Computed values

Formula, Symmetry, System, Theory, Electron affinity [eV]
MnSc2O4, Fd-3m, "(100) slab, terminated by a half layer of Mn over 2 O, from the bulk band edges", r2SCAN+U, 1.6
Rb2UO4, I4/mmm, "(001) slab, terminated by Rb over O, from the bulk band edges", HSE06, 0.7
La3Zn3Ge2SbO14, P321, "(01-11) surface, ending in La over 2 O, from the bulk band edges", r2SCAN, 1.6
orthorhombic ZnTa2O6, -, "(131) slab, terminated by 2 O over O, from the bulk band edges", HSE06, 4.0